Simulation summary

DFT (r2SCAN) gives Sr2H3F in Pmc21 an electron effective mass along the c axis of 0.63 m₀, an electron effective mass along the b axis of 2.0 m₀ and an electron m* (∥ a) of 2.7 m₀.

DFT (r2SCAN) gives Sr2MgNpO6 in P21/c an electron effective mass at 6° from the a axis of 18 m₀, an effective electron mass at 6° to the ab-plane normal of 42 m₀ and an electron effective mass along the b axis of 50 m₀.

DFT (r2SCAN) predicts that MoSrON2 in Pmc21 has an electron m* (∥ a) of 0.40 m₀, an electron effective mass along the c axis of 0.94 m₀ and an electron effective mass along the b axis of 5.1 m₀.

r²SCAN+rVV10 predicts that C18H20CoN4O6 in P-1 has an electron effective mass at 8° from the a axis of 36 m₀.

DFT (r2SCAN) predicts that KNaNdNbO5 in P4/nmm has an electron effective mass in the ab plane of 0.78 m₀ and an electron effective mass along the c axis of 1.2 m₀.

r²SCAN+rVV10 gives NpHgTl2Cl6 in R3 an electron effective mass in the ab plane of 32 m₀.

r²SCAN+rVV10 predicts that C8H14ClNO in P21 has an electron m* (∥ a) of 2.1 m₀ and an electron effective mass along the b axis of 2.8 m₀.

r²SCAN+rVV10 predicts that W2SeS3 in P-6m2 has an electron effective mass in the ab plane of 0.32 m₀ and an electron effective mass along the c axis of 7.1 m₀.

r²SCAN+rVV10 gives Pu2AcCs3S6 in C2/m an electron m* (∥ a) of 31 m₀.

r²SCAN+rVV10 predicts that YErCl3 in C2/m has an electron effective mass along the b axis of 0.84 m₀, an electron effective mass along a direction 7° from [001] of 1.3 m₀ and a m_e* at 7° from the (100) plane normal of 3.9 m₀.

DFT (r2SCAN) predicts that Y3NS3 in P21/c has an effective electron mass at 4° to the ab-plane normal of 0.65 m₀, an electron effective mass along the b axis of 1.6 m₀ and an electron effective mass at 4° from the a axis of 4.8 m₀.

r²SCAN+U gives monoclinic brownmillerite Co2Ca2O5 in P2/c an electron effective mass along the b axis of 4.5 m₀, an electron effective mass at 6° from the a axis of 4.6 m₀ and an effective electron mass at 6° to the ab-plane normal of 7.7 m₀.

DFT (r2SCAN) predicts that Sr3PoO6 in P21/c has an electron effective mass along the b axis of 0.74 m₀, an electron effective mass along a direction 13° from [001] of 0.94 m₀ and a m_e* at 13° from the (100) plane normal of 0.97 m₀.

r²SCAN+rVV10 predicts that Ba2TeS4 in P21/m has an electron effective mass along the b axis of 0.35 m₀, an effective mass m_n* for electrons 19° away from [101] of 1.2 m₀ and an effective mass m_n* for electrons 5° away from [10−1] of 1.6 m₀.

DFT (r2SCAN) gives MgYErS4 in Imma an electron m* (∥ a) of 0.47 m₀, an electron effective mass along the c axis of 0.48 m₀ and an electron effective mass along the b axis of 0.48 m₀.

r²SCAN+U predicts that CaZn2MnF8 in I-4 has an electron effective mass in the ab plane of 0.51 m₀ and an electron effective mass along the c axis of 0.53 m₀.